Simulation summary

1. otherwise H-saturated Si(110) surface, band of the bend of SiH bonded to three Si (the lower in wavenumber of 2 such; one mode per cell) at the reacting site after the step Si2H5* → SiH* + SiH4(g) (at two bonded surface atoms (Si-Si2H5 and Si-H)), cell area 1.3 nm²: PBEsol (remark: not checked against measurements; the product may have lower forms) IR intensity per cell from the dynamic dipole normal to the surface 0.6 km/mol
2. Q³ α-cristobalite SiO2(101) surface (4.9 SiOH nm⁻²), band of the Hf-O stretch of OH bonded to Hf (one mode per cell) at the reacting site before the step Hf-O-H* + SiH3(NiPr2) → Hf-O-SiH3* + HNiPr2 (earlier: HfCl4 binds at O-H and loses Cl as HCl, then H2O replaces the grafted group's Cl with OH, releasing HCl (three times)), cell area 1.6 nm²: r2SCAN+rVV10 (remark: not checked against measurements; less sure, as it couples to atoms that were held) IR intensity per cell from the dynamic dipole normal to the surface 100 km/mol
3. β-Si3N4(0001) covered with NH2 (6.0 nm⁻²) and NH (6.0 nm⁻²), band of the bend of NH bonded to two Si (one mode per cell) at the reacting site before the step N-H* + SiH3(NiPr2) → N-SiH3* + HNiPr2, cell area 1.5 nm²: r2SCAN+rVV10 (remark: not checked against measurements) IR intensity per cell from the dynamic dipole normal to the surface 11 km/mol
4. hydroxylated α-Al2O3(0001) with a bridging OH density of 15.3 nm⁻², band of the O-H stretch of OH bonded to two Al (the higher in wavenumber of 2 such; 2 modes per cell) at the reacting site before the step O-H* + MoOCl4 → O-MoOCl3* + HCl, cell area 1.4 nm²: r2SCAN+rVV10 (remark: not checked against measurements) IR intensity per cell from the dynamic dipole normal to the surface 25 km/mol
5. AlN(10-10) passivated with one NH2 group on every outermost Al and one H atom on every outermost N, band of the wag of NH2 bonded to Al and Hf (mixed with the twist of NH2 bonded to Al and Hf; one mode per cell) at the reacting site after the step N-H* + HfCl4 → N-HfCl3* + HCl, cell area 0.9 nm²: r2SCAN+rVV10 (remark: not checked against measurements; noisy force constants; the product may have lower forms) IR intensity per cell from the dynamic dipole normal to the surface 38 km/mol
6. pristine Cu(111), band of the umbrella of CH3 bonded to C (one mode per cell) at the reacting site after the step EtSH → SEt* + H* (EtSH dissociates at a bond to H), cell area 0.9 nm²: PBEsol (remark: not checked against measurements; the product may have lower forms) IR intensity per cell from the dynamic dipole normal to the surface 0.1 km/mol
7. H–Ge(100)(2×1) with one Ge–H bond per dimer atom, band of the C-H stretch of CH2 bonded to C and N (the higher in wavenumber of 2 such; one mode per cell) at the reacting site after the step Ge-H* + Hf(NEtMe)4 → Ge-Hf(NEtMe)3* + HNEtMe, cell area 1.3 nm²: PBEsol (remark: not checked against measurements; the product may have lower forms; rough, from few k-points) infrared band strength per cell, summed over the two in-plane axes 12 km/mol
8. clean Si0.5Ge0.5(001)-2×1, band of the Si-Si stretch of SiH bonded to two Cl and Si (mixed with the motion of the slab's own bonds; symmetric Si-Cl stretch of Cl bonded to Si; one mode per cell) at the reacting site after the step SiH2Cl2(g) → SiHCl2* + H* (at the two atoms of one dimer (bare Si and bare Si)), cell area 2.5 nm²: PBEsol (remark: not checked against measurements; the product may have lower forms; rough, from few k-points) infrared band strength per cell, summed over the two in-plane axes 4.5 km/mol
9. hydroxylated monoclinic HfO2(-111), with 2.3 terminal OH and 2.3 bridging OH per nm², band of the O-H stretch of OH bonded to two Hf (one mode per cell) at the reacting site before the step O-HfCl3* + H2O → O-HfCl2(OH)* + HCl (earlier: HfCl4 binds at O-H and loses Cl as HCl), 1.3 nm² cell: r2SCAN+rVV10 (remark: not checked against measurements) IR intensity per cell from the dynamic dipole normal to the surface 1.9 km/mol
10. pristine Ru(0001), band of the rock of NH2 bonded to N and Ru (mixed with the twist of NH2 bonded to N and Ru; one mode per cell) at the reacting site after the step N2H4 → NHNH2* + H* (N2H4 dissociates at a bond to H), cell area 1.0 nm²: r2SCAN+rVV10 (remark: not checked against measurements; the product may have lower forms) IR intensity per cell from the dynamic dipole normal to the surface 0.0 km/mol